compound; symmetry; system; theory; remark; M_tot per cell [μB]; maximum local spin moment [μB]
BaZrSiO5; C2/c; Lu substituting for Ba, 1 in 4; OFR2; -; 1; 0.306
Al2 As4 Sr3; C2/c; Ti_{Al}, substitution level 1/8; r²SCAN+rVV10; -; 1; 0.754
wurtzite CdS; P6₃mc; Fe_{Cd}, substitution level 1/18; PBEsol; doubtful: the moment doesn't fit the electron count, so bands are partly filled on this k-mesh; 4.23; 3.253
Mg2 O4 Si1; Fd3̄m; In_{Mg}, substitution level 1/16; PBEsol; doubtful; 0.481; 0.098
ilmenite LiNbO₃; -; Ge_{Li}, substitution level 1/8; MS0; -; 1; 0.132
Ni5 O8; R3̄m; neutral Oᵢ, 26-site supercell; HSEsol; -; 8; 1.750
MgVI4; R-3m; Li substituting for Mg, 1 in 4; EV93; -; 11.06; 2.569
ordered MoS₀.₅Te₁.₅; P3m1; neutral V_{Te} (site 4 of 6), 36-site supercell; TM; doubtful; 0.125; 0.043